DFT results

Q: What does r2SCAN meta-GGA give for BaSrHgBi2 (space group #36)?
A: The V/N is 37.2 Å^3/atom.

Q: What does DFT (PBEsol) give for a neutral Al vacancy (next to 6 Al and 6 Zr) in Zr2Ta2AlC3 (space group #156) (supercell of 48 atoms)?
A: The N(E) within ~0.4 eV of E_F is 0.417 states/eV per atom.

Task: estimate the EV93 result for an isolated sheet of o-silicon diphosphide (space group #62) (3L).
Answer: hole conductivity effective mass (directional harmonic mean) 1.036 m_e

Task: estimate the optB88-vdW result for Sc4TiN5 (110) (space group #139) (8.8 Å thick film).
Answer: WF 2.99 eV

Q: What does HSE06 hybrid DFT give for Sc2SbTe (11-20) (space group #160) (8.1 Å thick film)?
A: The theoretical E_gap is 0.00 eV.

Task: estimate the vdW-DF2 result for I on the S site (site 3 of 3) in Cu2SiS3 (space group #43) (substituted fraction x = 1/12).
Answer: cell spin magnetic moment 1 μB and maximum local spin moment 0.146 μB

Q: What does DFT (PBEsol) give for Zn4NiP7 (space group P1) (close pair)?
A: The theoretical highest occupied to lowest unoccupied eigenvalue gap is 0.000 eV.

Q: What does DFT-LDA give for Br substituting for S (site 8 of 10) in Hf2ZrTi2S10 (space group P3m1) (1 in 30) (remark: doubtful: it includes the strain energy of another functional's geometry)?
A: The ΔE_sub is -0.19 eV.

Task: estimate the DD-RSH-CAM result for Mg2Zn3SSe4 (space group #44).
Answer: theoretical largest energy gap near the Fermi level 3.448 eV and theoretical highest occupied to lowest unoccupied eigenvalue gap 3.448 eV

Task: estimate the r2SCAN meta-GGA result for a neutral N vacancy (next to 3 Hf and 3 Zr) in HfZr2TiN4 (space group #156) (supercell size: 32 atoms, reference: pure elements).
Answer: formation enthalpy 3.76 eV

Task: estimate the DFT (PBEsol) result for the (010) surface of Sc3RhGaAl2Sn2 (space group Amm2) (12.0 Å film).
Answer: N(E) within ~0.2 eV of E_F 0.526 states/eV per atom

Task: estimate the HISS result for LiYS2 (101) (space group #141) (9.7 Å thick film) (remark: doubtful: it includes the strain energy of another functional's geometry).
Answer: E_surf 0.54 J m-2